Calculated properties

Within rev-vdW-DF2, CH$_2$ on a C54 TiSi$_2$(131) surface terminated by both Si and Ti atoms (indexed with a < b < c) (remark: this method missed its lab check) is found to have a formation energy with CH$_4$(g) and H$_2$(g) as reference states of 0.39 eV.
Within HSE06 on r²SCAN+rVV10 geometries, non-polar orthorhombic (Pbcn) HfO2 with Al on 12.5% of the cation sites and compensating vacancies on 3.12% of the O sites, with the dopants filling adjacent cation planes in turn, normal to the polar phase's c axis (stress-free, Hf28Al4O62 cell) (remark: not checked against measurements) is found to have a theoretical electronic band gap (counting any defect levels) of 5.56 eV.